When WMo3Se2Te6 (P3m1) (+3% uniaxial strain along [1-100]) is calculated with rev-vdW-DF2 (remark: doubtful), the hole eff. mass (directional harmonic avg.) is 1.418 mₑ. When trigonal Al3PAs2 (P3m1) (+1% (11-20) biaxial strain) is calculated with DFT-PBE, the hole eff. mass (directional harmonic avg.) is 0.282 mₑ, the energy relative to the unstrained structure is 2.087 meV atom⁻¹ and the average in-plane normal stress (+ tensile, − compressive) is 1.500 GPa. We ran rev-vdW-DF2 on B2NP (P-6m2) (at 6 GPa) and found that its hole eff. mass (directional harmonic avg.) is 0.093 mₑ. We ran GLLB-SC on monoclinic PbGe3Se4 (Pm) (-1.5% (001) biaxial strain) and found that its hole eff. mass (directional harmonic avg.) is 0.441 mₑ.